crystal  symmetry  case  experiment  functional  remark  γ<sub>surf</sub> [J/m2]
trigonal MoHfCN  P3m1  (11-20) slab, 8.9 Å thick layer  -  LDA  doubtful: it includes the strain energy of another functional's geometry  3.24
TiO<sub>2</sub>(B)  -  (100) slab, 17.5 Å thick layer  TiO2 (rutile, P42/mnm): mean surface energy = 2.2 J/m² (surface enthalpy)  PBEsol  -  0.83
orthorhombic W<sub>2</sub>TaSi<sub>6</sub>  Fmmm  (001) slab, 13.8 Å thick layer  -  LDA  doubtful: it includes the strain energy of another functional's geometry  2.68
Ga2AlP2As  P3m1  (11-20) surface, 7.9 Å film  -  PBE  -  0.70